According to r2SCAN+rVV10, La4IrAsS2 (space group P2/m) has a DOS at EF with SOC of 0.70 per eV per atom.
At the r2SCAN+rVV10 level, ScHfTe4 (space group P2/m) shows a DOS at EF with SOC of 0.32 per eV per atom.
According to r²SCAN, tetragonal HfTiCo2Ir2Al2 (space group No. 115) has a DOS at EF with SOC of 0.28 per eV per atom and an E_coh (SOC) of 5.86 eV per atom.
According to r²SCAN, MoRh2Pt (space group Amm2) has a DOS at EF with SOC of 0.87 per eV per atom.
At the r²SCAN level, orthorhombic Cu2PtSi (space group No. 71) shows a DOS at EF with SOC of 0.27 per eV per atom and an E_coh (SOC) of 4.65 eV per atom.
At the r²SCAN level, La2Ir4AsP3 (space group P-4m2) shows a DOS at EF with SOC of 0.49 per eV per atom.
At the r²SCAN level, monoclinic Ba3IrIn (space group No. 14) shows a DOS at EF with SOC of 0.78 per eV per atom.
At the r²SCAN level, tetragonal SrAu3Ge (space group No. 129) shows a DOS at EF with SOC of 0.42 per eV per atom.
At the r²SCAN level, hexagonal V4AuSnC2 (space group No. 187) shows a DOS at EF with SOC of 0.57 per eV per atom.
According to r²SCAN, TiRuPtZn (space group F-43m) has a DOS at EF with SOC of 0.09 per eV per atom and an E_coh (SOC) of 5.08 eV per atom.
At the r²SCAN level, trigonal BiScOsO6 (space group No. 163) shows a DOS at EF with SOC of 0.38 per eV per atom.
At the r²SCAN level, Pd6PtBi2 (space group C2/m) shows a DOS at EF with SOC of 0.60 per eV per atom.
According to r²SCAN, tetragonal MgHfBi (space group No. 129) has a DOS at EF with SOC of 0.28 per eV per atom.
According to r²SCAN, orthorhombic Pd4CuSb (space group No. 65) has a DOS at EF with SOC of 0.41 per eV per atom.
At the r²SCAN level, tetragonal Ba2Sr2Au (space group No. 123) shows a DOS at EF with SOC of 0.83 per eV per atom.
At the r²SCAN level, orthorhombic Nb3MoIr4 (space group No. 47) shows a DOS at EF with SOC of 0.72 per eV per atom.
According to r2SCAN+rVV10, Ca6PtAs2 (space group P-62m) has a DOS at EF with SOC of 0.45 per eV per atom.
According to r²SCAN, tetragonal Zr4MnBi2 (space group No. 140) has a DOS at EF with SOC of 0.41 per eV per atom.
According to r2SCAN+rVV10, monoclinic La3Sb3N (space group No. 12) has a DOS at EF with SOC of 0.30 per eV per atom.
According to r²SCAN, monoclinic Pd6AuIn (space group No. 12) has a DOS at EF with SOC of 0.63 per eV per atom.
At the r²SCAN level, Ca3Au2Sn4 (space group C2/m) shows a DOS at EF with SOC of 0.38 per eV per atom.
At the r²SCAN level, orthorhombic NaPdNp2Se4 (space group No. 63) shows a DOS at EF with SOC of 0.45 per eV per atom.
According to r²SCAN, tetragonal MnRuIr2 (space group No. 123) has a DOS at EF with SOC of 0.82 per eV per atom and an E_coh (SOC) of 5.70 eV per atom.
At the r2SCAN+rVV10 level, Na2NpI8 (space group C2/m) shows a DOS at EF with SOC of 0.50 per eV per atom.
According to r²SCAN, rhombohedral Pd2CuSn4 (space group No. 166) has a DOS at EF with SOC of 0.38 per eV per atom.
At the r2SCAN+rVV10 level, tetragonal USb2 (space group No. 129) shows a DOS at EF with SOC of 0.59 per eV per atom.
At the r²SCAN level, monoclinic La3Ir4Ga7 (space group No. 12) shows a DOS at EF with SOC of 0.49 per eV per atom.
According to r²SCAN, cubic V6IrAs (space group No. 200) has a DOS at EF with SOC of 0.99 per eV per atom.
At the r²SCAN level, monoclinic Ni4Rh2Pt3 (space group No. 12) shows a DOS at EF with SOC of 1.02 per eV per atom and an E_coh (SOC) of 4.94 eV per atom.
According to r2SCAN+U, trigonal CuMnOsO6 (space group No. 163) has a DOS at EF with SOC of 0.37 per eV per atom.
At the r²SCAN level, trigonal Ba3InSn2O9 (space group No. 164) shows a DOS at EF with SOC of 0.44 per eV per atom.
At the r²SCAN level, LaPtAl2 (space group Cmcm) shows a DOS at EF with SOC of 0.39 per eV per atom and an E_coh (SOC) of 5.06 eV per atom.